Compound & Space group & System & Method & Remark & Result \\
\hline
CuAgC4N6 & #12 & 1/1 SL & HSE06+D3 & doubtful: two programs disagree under rev-vdW-DF2 & volume 15 A^3/atom \\
SrLiCuO2 & Imma & 1 + 1 superlattice & r2SCAN meta-GGA & doubtful: two programs disagree under PBEsol & electron band mass 0.92 m₀ \\
AlGaN2 & P3m1 & 3 + 3 superlattice & DFT (PBEsol) & - & bulk modulus B_0 196 GPa \\
BaCaSeTe & #11 & - & sX-LDA & - & calculated E_g 1.9 eV \\
Nb6InSn & #200 & 1/1 SL & TM & doubtful: the average over energy may be far from the value at the Fermi level itself, and can even change the other way & density of states N(E) averaged over approximately E_F ± 0.4 eV 1.249 states/eV per atom \\
Mo2BC2 & #44 & - & PET-MAD-S 1.6 (machine-learned potential) & - & volume 9 A^3/atom \\
ordered MoSi0.5Ge1.5 & #38 & - & PET-MAD-S 1.6 (machine-learned potential) & - & bulk modulus B_0 166 GPa \\
Fe3Pd4Ni & #139 & - & DFT (PBEsol) & - & bulk modulus B_0 199 GPa \\
NbMoIr2Co4 & #5 & 2/2 SL & r2SCAN meta-GGA & - & formation energy per atom -0.2 eV/atom \\
Sc3CuPt & P2/m & 1 + 1 superlattice & HSE06 hybrid DFT & - & calculated E_g 0.0 eV \\
LaPd2SbP & #129 & - & r2SCAN meta-GGA & - & formation energy per atom -1.0 eV/atom \\
WS2 & #166 & - & r²SCAN+rVV10 & - & density of states N(E) averaged over approximately E_F ± 0.4 eV 0.387 states/eV per atom \\
Cs2Al2BiAsH2 & P3m1 & 2 + 2 superlattice & DFT (PBEsol) & - & formation energy per atom -0.3 eV/atom \\
GaVO4 & #13 & - & DFT (PBEsol) & - & calculated E_g 1.5 eV \\
VPdIr4 & C2/m & - & r2SCAN meta-GGA & - & density of states N(E) averaged over approximately E_F ± 0.4 eV 0.997 states/eV per atom \\
NiSiGe & #129 & 1/1 SL & rSCAN & - & volume 14 A^3/atom \\